Computed values

compound; space group; method; Im(ñ) of the film at 248 nm; real part of the film's complex refractive index at 248 nm
Ni2Er7Te2; Imm2; r2SCAN+rVV10, with independent particles; 1.89; 2.11
Nb2Bi2SrO9; Cmc21; r2SCAN with the gap of HSE06, with independent particles; 0.40; 3.21
Cd4SrLi; P6/mmm; r2SCAN, with independent particles; 1.77; 0.85
ScGeTe4; Cmc21; r2SCAN+rVV10, with independent particles; 2.50; 1.97
Ga4CuPt; P4/mmm; r2SCAN, with independent particles; 2.04; 1.21
scheelite-type CrYO4; -; r2SCAN+U with the gap of HSE06, with independent particles; 0.61; 2.35
Ba2AgTeO6; I4/m; r2SCAN with the gap of HSE06, with independent particles; 0.38; 2.02
Mn7Pd9; I4/mmm; r2SCAN, with independent particles; 2.22; 1.27
Cd17Rb2; R-3m; r2SCAN, with independent particles; 1.83; 0.39
Mn3Fe3Ga2; P-6m2; r2SCAN, with independent particles; 1.95; 1.86
PdNd2Ge3; Pmm2; r2SCAN, with independent particles; 2.32; 1.90
Sc4C3; I-43d; r2SCAN with the gap of HSE06, with independent particles; 2.02; 2.58
Sr3MnTi2O9; P-3m1; r2SCAN+U with the gap of HSE06, with independent particles; 1.09; 2.77
schafarzikite-type CoSb2O4; -; r2SCAN with the gap of HSE06, with independent particles; 0.31; 2.57
Sb4TeS2; R-3m; r2SCAN+D4, with independent particles; 2.41; 1.18
VFe6Ge; R-3m; r2SCAN, with independent particles; 2.47; 1.50